Zn2SSe in R3m, at 3 GPa
functional: r2SCAN
remark: doubtful: it includes the strain energy of another functional's geometry
ΔH relative to P3m1: -1.63 meV atom⁻¹

W2MoS3Se3 in Cm, (001) in-plane biaxial strain of -1.6%
functional: GFN1-xTB (tight binding)
strain energy: 4.306 meV atom⁻¹
half-trace of the in-plane stress tensor (compression negative): -2.529 GPa

CuPt-type InGaAs2, (0001) in-plane biaxial strain of +2.4%
functional: PBE
strain energy: 10.23 meV atom⁻¹
half-trace of the in-plane stress tensor (compression negative): 2.464 GPa

HfZrMo2N4 in P-6m2, (0001) in-plane biaxial strain of -1%
functional: PET-OMat-S (machine-learned potential)
volume: 10.9 Å^3/atom

HfCo6Ge3Si3 in P-6m2
functional: PBEsol
ΔEf: -0.50 eV atom⁻¹

rutile-type silicon dioxide
functional: revPBE+D3(BJ)
remark: doubtful: it includes the strain energy of another functional's geometry
ΔEf: -2.67 eV atom⁻¹
measured: formation enthalpy -874.4 kJ/mol (stishovite, 298 K)

Sr2NF in R-3m
functional: PBE
C33: 84.15 GPa
C44: 24.11 GPa
isotropic Poisson ratio (VRH): 0.251
longitudinal sound speed in the polycrystalline material: 4.688 km/s
S-wave velocity of the polycrystalline material: 2.704 km/s
Debye temperature from elastic constants: 332.2 K

Sc2Pd3Al3 in P-4m2, (001) in-plane biaxial strain of +1.5%
functional: MACE-MPA-0 (machine-learned potential)
volume: 16.8 Å^3/atom